DFT results

Formula; Space group; System; Method; Electron effective mass m* [m_0]
rhombohedral AlGa2InO6; R3; -; GGA-PBE; 0.27
Zr3Si3N8; C2; -; GGA-PBEsol; 0.69
BaSrTi2O6; P4/mmm; -; GGA-PBEsol; 0.54
rhombohedral zinc gallium sulfide; R-3m; sheet, 1 monolayer; DFT-LDA; 0.18
monoclinic Cd4ClIP6; C2; -; GGA-PBEsol; 0.31
monoclinic AlGaLi2O4; C2/m; -; revPBE+D3(BJ); 0.49
monoclinic Bi3Ge2SbTe8; Pm; -; DFT-LDA; 0.12
monoclinic AlAs3Ga2In2P2; Cm; -; r²SCAN; 0.08
triclinic Cl3F5I3Sb; P1; -; PBE+D3(BJ); 2.15
SnGeSeS3; P1; -; PBE+D3(BJ); 0.31
cubic Al4BiLa3O12; Im-3m; -; GGA-PBEsol; 1.11
trigonal SSeZr; P3m1; sheet, 1 monolayer; r²SCAN; 0.47